| compound | symmetry | case | theory | remark | result |
|---|---|---|---|---|---|
| Ru | Fm-3m | Hf on Ru's site at the coherent twin boundary on (111) | r²SCAN | - | Bader charge on Hf at the site closest to the fault plane 1.62 e; distance between hafnium and its closest atom, for Hf on the site nearest the fault plane 2.714 Å; Bader charge of Hf far from the fault 1.63 e; d_NN(Hf) far from the fault 2.751 Å; ΔV_rel at a site remote from the fault plane 6.9 Å3 |
| gaseous VCl3(SMe) | - | name: trichloro(methanethiolato)vanadium | r²SCAN-D4//ωB97X-D3(BJ) | not checked against measurements | ionisation energy (vertical) 8.37 eV; adiabatic IP 8.30 eV; VEA 2.52 eV; EA_adiab 3.00 eV; E(neutral) − E(anion) at the anion's equilibrium geometry 3.28 eV |
| an isolated pair of neutral S and Zr atoms | - | lowest electronic state found, head-on collision, by centre-of-mass energy | scalar-relativistic CCSD(T) | not checked against measurements | r_min(E = 1 eV) 1.668 Å; r_min(E = 3 eV) 1.620 Å; r_min(E = 10 eV) 1.498 Å; r_min(E = 30 eV) 1.307 Å; r_min(E = 300 eV) 0.783 Å; r_min(E = 1000 eV) 0.533 Å |
| amorphous InGaZnO4 of low density (5.24 g/cm³) | - | O atom (bonded to 3 In; to 3 In and 1 Zn without the defect; 1.99 Å from the defect) at interstitial H (charge -1; as a hydroxyl; nearest metals Zn at 2.5 Å, Ga at 2.5 Å, In at 2.6 Å, In at 2.7 Å and Zn at 3.0 Å) | r²SCAN | such values missed their lab check; a learned potential made the glass; metals trap two of the electrons, and in HSE06 such forms are almost never as stable as charge +1; includes a lasting rearrangement of the glass | ¹⁷O NMR quadrupolar coupling parameter C_Q 3.01 MHz; η_Q 0.45 |
| the gas-phase dissociative electron attachment e⁻ + YF2 → YF⁻ + F | - | - | ωB97M-V//ωB97X-D3(BJ) | not checked against measurements | thermochemical threshold E_th(0 K) 6.07 eV |
| *SiH2Br2 → *SiH2Br + *Br over W(110) | - | - | harmonic transition-state theory on rev-vdW-DF2 | this method missed its lab check on barriers; it probably has a faster way to split; further bonds break past the saddle | 200 °C forward rate constant, log10(k/s⁻¹) 12.0; 300 °C forward rate constant, log10(k/s⁻¹) 12.1; 400 °C forward rate constant, log10(k/s⁻¹) 12.3; common logarithm of the rate constant of the back reaction in s⁻¹ per site, at 300 °C and unit coverages 3.5; log10 of the reactive sticking coefficient at 300 °C 0.0 |
| clean β-Mo2N(001) with an adsorbed N atom | - | adsorbate surface density 0.69 × 10¹⁸ m⁻² | r²SCAN+rVV10 | this method missed its lab check; the surface is metastable, as it has a lower form | E_ad (negative values indicate attraction to the surface) -5.96 eV; adsorption energy relative to ½ N2 -1.17 eV |
| pre-reaction complex of the gas-phase reaction Al(CH3)3 + Si(OCH3)(OSiH3)3 → Al(CH3O)(CH3)2 + Si(CH3)(OSiH3)3 | - | singlet; second reactant: a molecular model of a methoxy group; surface modeled: silica | ωB97X-D3(BJ) | - | r_Al–C (bond cleaved in the reaction) 1.98 Å; Al-C Mayer bond order (bond broken by the reaction) 1.01; r_Si–O (bond cleaved in the reaction) 1.67 Å; Si-O Mayer bond order (bond broken by the reaction) 0.99; d(Al–O) for the bond formed by the reaction 2.01 Å; Mayer bond order for the aluminum–oxygen bond established in the course of the reaction 0.38 |
| α-quartz SiO2 | P3221 | N on O's site next to P on Si's site, charge -1, spin 1/2, about C1 symmetry, nucleus: Si with 4 O at 1.60 to 1.63 Å, 2.98 Å from the atom with the most spin | PBEsol on HSE06 geometries | this charge is never the stable one | spin-up minus spin-down electron count in the atom's Voronoi cell 0.005 electrons |
| single Zr adatom on clean TiN(100) | - | - | rev-vdW-DF2 | the same calculation in r2SCAN+rVV10 missed its lab check on barriers; the program warned about an electronic state | E_a for hopping along the fast-diffusion direction 0.179 eV |
| Al adatom on a free-standing 1T-HfSe2 monolayer with a nearest-neighbour Se divacancy across the layer, one vacancy in the top and one in the bottom face | - | at its adsorption site | r²SCAN+rVV10 | the spin state depends on the k-mesh | Hirshfeld atomic spin moment, Al 0.03 μB; spin moment of the whole cell (N↑ − N↓) 3 μB |
| orthorhombic Ru2Si | #62 | off-center O on Ru's site, 4c ruthenium site, first neighbor a silicon atom 2.44 Å away | PBEsol | not checked against measurements | E_f − E_f,min for O sites, Ru-rich limit bounded by zero native defect formation energy 0.90 eV; E_f − E_f,min for O sites, Si-rich limit bounded by zero native defect formation energy 0.31 eV; defect formation energy relative to the lowest-energy O site, with chemical potentials halfway between their extremes 0.56 eV |
| reactant complex of the gas-phase reaction Hf(CH3O)3Cp + C6H5OH → Hf(OC6H5)(CH3O)3 + CpH | - | singlet; second reactant: a molecular model of a phenolic hydroxyl; surface modeled: an oxidised carbon mask, or a resist | PW6B95-D3(BJ)//ωB97X-D3(BJ) | not checked against measurements | ΔH(298 K) relative to separated reactants -40.2 kJ mol⁻¹ |
| (112) slab of tetragonal WSi2 with one Br atom substituted at the W site 3.1 Å below its Si-terminated surface | - | relaxed Br position: off-site | rev-vdW-DF2 | this method missed its lab check on pure metals; metastable, as a structure with a displaced host atom lies over 1 eV lower; reference state: metastable, as a structure with a displaced host atom lies lower | E_segr from a like site at 5.1 Å depth to this site (negative if exothermic) -1.20 eV |
| the gas-phase dissociative ionization e⁻ + RhCp(CO)2 → RhCp(CO) + CO⁺ + 2 e⁻ | - | - | r²SCAN-D4//ωB97X-D3(BJ) | not checked against measurements; a ground state's spin is unsure | thermochemical threshold E_th(0 K) 16.45 eV |
| gas-phase reaction Si(OCH3)3(CH2CH2CH3) + HOSiH2OSiH2OH → Si(OCH3)2(CH2CH2CH3)(OSiH2OSiH2OH) + CH3OH | - | second reactant: a molecular model of a pair of neighbouring silanols; surface modeled: silica | PBE0-D3(BJ)//ωB97X-D3(BJ) | not checked against measurements | ΔH_r(T = 298 K) -47.2 kJ mol⁻¹ |
| gaseous Ga2(NEt2)2(tBu)2Cl2 in the saturated vapor over solid Ga2(NEt2)2(tBu)2Cl2 | - | molecular crystal, space group P-1, 1 formula unit per primitive cell | r²SCAN-D4//rev-vdW-DF2 | the same calculation in rev-vdW-DF2 missed its lab check on differences between like compounds; melting and decomposition are ignored; this method overstates metal-organics' vapor pressures, on average over tenfold; a very soft mode may overstate the entropy and pressure | mole fraction at the temperature giving a vapor pressure of 1 Torr 1 |
| ZrO2:Cd (3.12 cat%) in the monoclinic P21/c phase with compensating V_O on 1.56% of sites | - | 0 GPa, Zr31CdO63 quasirandom supercell, single configuration | r²SCAN | not checked against measurements | E − E_Pca2_1 -48.8 meV per formula unit |
| the reactant complex of the gas-phase reaction Si(CH3)3(OCH3) + SiF(OH)(OSiH3)2 → Si(CH3)3(OSiF(OSiH3)2) + CH3OH | - | singlet; second reactant: a molecular model of a silanol beside a fluoride; surface modeled: silica | r²SCAN-D4//ωB97X-D3(BJ) | not checked against measurements | ΔH(298 K) relative to separated reactants -41.6 kJ mol⁻¹ |
| atomic O adsorbed on Ru/Si-terminated CsCl-type RuSi(110) | - | - | RPBE//rev-vdW-DF2 | the same calculation in rev-vdW-DF2 missed its lab check | energy of formation from H2O(g) and H2(g) 0.26 eV |
| indium gallium oxide (amorphous, 1 In per 1 Ga) | - | In atom (bonded to 6 O at 2.04 to 2.38 Å), quenched structure 3, no defects | r²SCAN | such values missed their lab check, which had only other elements; a learned potential made the glass | nuclear quadrupole interaction constant C_Q(¹¹⁵In) 260 MHz; η_Q 0.82 |
| a-In–Ga–Zn–O with cation ratio In:Ga:Zn = 1:4:1 | - | O atom (neighbours Ga at 1.85 Å (which has 4 O), Ga at 1.91 Å (5 O), Ga at 2.05 Å (5 O); 2.34 Å from the defect) at an O vacancy (charge +2; the missing O was bonded to 1 In and 2 Ga; nearest metals Ga at 2.1 Å, Ga at 2.3 Å, Ga at 2.5 Å, In at 2.9 Å and Ga at 2.9 Å) | HSE06 on r²SCAN geometries | such values missed their lab check; a learned potential made the glass | ¹⁷O NMR quadrupolar coupling parameter C_Q 5.88 MHz; η_Q 0.25 |
| N2O adsorbed on bare Rh(111) | - | coverage 1.01 per nm², intact | r²SCAN+rVV10 | at best metastable, as a reacted form is lower in r2SCAN+rVV10 | surface deformation energy 0.17 eV; ΔE_def of the adsorbate 3.42 eV; interaction energy between the deformed adsorbate and the deformed surface -4.31 eV; non-local dispersion part of the adsorption energy -0.26 eV; change in vibrational zero-point energy (ZPE) due to adsorption -0.01 eV; highest harmonic wavenumber of the adsorbate 1508 1/cm |
| reaction Al(CH3CH(CH2)CH3)(MeCp)* → Al(MeCp)* + CH3CH(CH2)CH3* on Al/Sc-terminated Al3Sc(111) | - | - | harmonic transition-state theory on RPBE//rev-vdW-DF2 | - | 200 °C forward rate constant, log10(k/s⁻¹) 5.2; 300 °C forward rate constant, log10(k/s⁻¹) 6.5; 400 °C forward rate constant, log10(k/s⁻¹) 7.4; common logarithm of the rate constant of the back reaction in s⁻¹ per site, at 300 °C and unit coverages 3.0 |